Computed values

| compound | symmetry | system | theory | bond length N-O (at the defect) [Å] | mean distance from Si to 3 O neighbours (for the defect's Si) [Å] |
|---|---|---|---|---|---|
| HfZrO₄ | Pc | N–Si defect pair (N_O–Si_Hf), polar orthorhombic phase, alternating Hf and Zr (001) planes, +2 charge state, 4-fold coordinated O site, C1 symmetry | HSE06 at r²SCAN's lattice | 1.349 | 1.647 |